First-principles data

When La2Pd3Ga2 (space group Cmcm, #63) is calculated with r²SCAN, the average La Bader charge is 1.52 e, the average Pd Bader charge is -1.04 e and the average Ga Bader charge is 0.05 e. When C14H17ClO3S (space group P2_1, #4) is calculated with r2SCAN+rVV10, the average C Bader charge is 0.17 e, the average H Bader charge is 0.09 e, the average O Bader charge is -1.19 e, the average S Bader charge is 0.04 e and the average Cl Bader charge is -0.32 e. We ran r²SCAN on Sc3TaRh4 (space group P4/mmm, #123) and found that its average Sc Bader charge is 1.57 e, its average Ta Bader charge is 1.31 e and its average Rh Bader charge is -1.50 e. When Sr2Pt2Ga3Sn (space group Cm, #8) is calculated with r²SCAN, the average Sr Bader charge is 1.38 e, the average Pt Bader charge is -1.51 e, the average Ga Bader charge is 0.09 e and the average Sn Bader charge is 0.00 e. When Ba2MnZrS6 (space group P21/c) is calculated with r²SCAN, the average Ba Bader charge is 1.52 e, the average Mn Bader charge is 1.39 e, the average Zr Bader charge is 2.14 e and the average S Bader charge is -1.10 e. When Ru3Ga2Ge (space group Cmmm, #65) is calculated with r²SCAN, the average Ru Bader charge is -0.52 e, the average Ga Bader charge is 0.58 e and the average Ge Bader charge is 0.38 e. When Sr13Al6Ge8O (space group C2/m, #12) is calculated with r²SCAN, the average Sr Bader charge is 1.35 e, the average Al Bader charge is 0.40 e, the average Ge Bader charge is -2.31 e and the average O Bader charge is -1.54 e. We ran r2SCAN+rVV10 on CaAcAgTe3 (space group P2_1/m, #11) and found that its average Ag Bader charge is 0.04 e, its average Ca Bader charge is 1.47 e, its average Ac Bader charge is 1.91 e and its average Te Bader charge is -1.14 e. We ran r2SCAN+U on rutile MnF2 (space group P42/mnm) and found that its average Mn Bader charge is 1.66 e and its average F Bader charge is -0.83 e. We ran r²SCAN on ScPdGa5 (space group P4/mmm, #123) and found that its average Sc Bader charge is 1.43 e, its average Pd Bader charge is -0.94 e and its average Ga Bader charge is -0.10 e. We ran r²SCAN on Mg3WIr4 (space group P4/mmm, #123) and found that its average Mg Bader charge is 1.63 e, its average W Bader charge is 1.19 e and its average Ir Bader charge is -1.52 e. We ran r²SCAN on CrPaSe4 (space group C2/c) and found that its average Cr Bader charge is 1.27 e, its average Pa Bader charge is 2.16 e and its average Se Bader charge is -0.86 e. We ran r²SCAN on Mg4CoIn (space group Immm, #71) and found that its average Mg Bader charge is 1.41 e, its average Co Bader charge is -2.88 e and its average In Bader charge is -2.77 e. When Ba2Ni3F10 (space group C2/m, #12) is calculated with r2SCAN+U, the average Ba Bader charge is 1.75 e, the average Ni Bader charge is 1.48 e and the average F Bader charge is -0.79 e. We ran r²SCAN on Fe3RhPd4 (space group Pmma, #51) and found that its average Fe Bader charge is 0.64 e, its average Rh Bader charge is -0.22 e and its average Pd Bader charge is -0.43 e. We ran r²SCAN on V2Pd9Ga (space group P4/mmm, #123) and found that its average V Bader charge is 1.30 e, its average Pd Bader charge is -0.36 e and its average Ga Bader charge is 0.66 e. When Ag3Au2Bi2 (space group C2/m) is calculated with r²SCAN, the average Ag Bader charge is 0.05 e, the average Au Bader charge is -0.52 e and the average Bi Bader charge is 0.44 e. When Au5In2 (space group C2/c, #15) is calculated with r²SCAN, the average Au Bader charge is -0.35 e and the average In Bader charge is 0.89 e. We ran r²SCAN on Sc2MnCo3 (space group P63/mmc) and found that its average Sc Bader charge is 1.45 e, its average Mn Bader charge is -0.28 e and its average Co Bader charge is -0.87 e. We ran r²SCAN on MgAgGa2 (space group P4/mmm) and found that its average Mg Bader charge is 1.59 e, its average Ag Bader charge is -0.69 e and its average Ga Bader charge is -0.45 e. When BaMg3(CO3)4 (space group R32, #155) is calculated with r²SCAN, the average Ba Bader charge is 1.65 e, the average Mg Bader charge is 1.79 e, the average C Bader charge is 2.38 e and the average O Bader charge is -1.38 e. When RbEuHgSe3 (space group Cmcm, #63) is calculated with r2SCAN+rVV10, the average Rb Bader charge is 0.82 e, the average Eu Bader charge is 1.66 e, the average Hg Bader charge is 0.23 e and the average Se Bader charge is -0.90 e. We ran r2SCAN+U on MoSiP3O11 (space group R-3c, #167) and found that its average Mo Bader charge is 2.16 e, its average Si Bader charge is 3.37 e, its average P Bader charge is 3.90 e and its average O Bader charge is -1.57 e. When Ca2MgIr4Ge3 (space group P-4m2, #115) is calculated with r²SCAN, the average Ca Bader charge is 1.44 e, the average Mg Bader charge is 1.57 e, the average Ir Bader charge is -1.29 e and the average Ge Bader charge is 0.23 e. When Tl2BaCr2O8 (space group R-3m, #166) is calculated with r²SCAN, the average Tl Bader charge is 0.87 e, the average Ba Bader charge is 1.69 e, the average Cr Bader charge is 2.16 e and the average O Bader charge is -0.97 e. We ran r²SCAN on TaVPt14 (space group P4/mmm, #123) and found that its average Ta Bader charge is 1.89 e, its average V Bader charge is 1.45 e and its average Pt Bader charge is -0.24 e. We ran r²SCAN on Mn3Ga4 (space group C2/m) and found that its average Mn Bader charge is 0.26 e and its average Ga Bader charge is -0.20 e. We ran r²SCAN on LaScGa2 (space group Fm-3m, #225) and found that its average La Bader charge is 1.15 e, its average Sc Bader charge is 1.40 e and its average Ga Bader charge is -1.27 e. When FeRhPdCu (space group F-43m, #216) is calculated with r²SCAN, the average Fe Bader charge is 0.76 e, the average Rh Bader charge is -0.45 e, the average Pd Bader charge is -0.46 e and the average Cu Bader charge is 0.16 e. We ran r2SCAN+rVV10 on Nb3SeI3Br4 (space group P3m1) and found that its average Nb Bader charge is 1.41 e, its average Se Bader charge is -0.71 e, its average I Bader charge is -0.45 e and its average Br Bader charge is -0.54 e. We ran r2SCAN+rVV10 on C11H19N3O3 (space group P1, #1) and found that its average C Bader charge is 0.54 e, its average H Bader charge is 0.09 e, its average O Bader charge is -1.27 e and its average N Bader charge is -1.30 e. When C8H5F3N2 (space group P3_2, #145) is calculated with r2SCAN+rVV10, the average C Bader charge is 0.35 e, the average H Bader charge is 0.16 e, the average N Bader charge is -0.80 e and the average F Bader charge is -0.67 e.